Simulation summary

magnesium copper indium selenide Mg2CuInSe4 (space group P1), P1 configuration, 50% heteroatomic pairs; HSE06 hybrid DFT (remark: doubtful: it includes the strain energy of another functional's geometry); ΔE relative to the Cm ordered structure (46% unlike pairs): 9.001 meV atom⁻¹